Calculated properties

MgCd3Zn2O6 (Pm), In on the Mg site (In_{Mg}), 1/4 substitution by SevenNet-0 (machine-learned potential) -> substitution energy 2.04 eV
Ba3Cr2S6 (R-3c), La on the Ba site (La_{Ba}), 1/12 substitution by r2SCAN+rVV10 (remark: not the ground state; doubtful: it includes the strain energy of another functional's geometry) -> substitution energy -0.50 eV
SrHf2N3 (C2/m), P on the N site (P_{N}) (4-fold site), 1/15 substitution by r2SCAN (remark: doubtful) -> substitution energy 2.72 eV
ordered GaP0.25As0.25Sb0.5 (I-4), N on the P site (N_{P}), 1/4 substitution by r2SCAN+D4 -> substitution energy 1.19 eV